LDA run on NiSiP2 in P-4m2, #115 finished: elastic modulus C13 = 118.4 GPa, elastic modulus C33 = 206.8 GPa, elastic modulus C44 = 54.40 GPa, ν_VRH = 0.349, polycrystalline longitudinal sound velocity = 6.957 km s⁻¹, transverse wave speed c_T in a polycrystalline solid = 3.348 km s⁻¹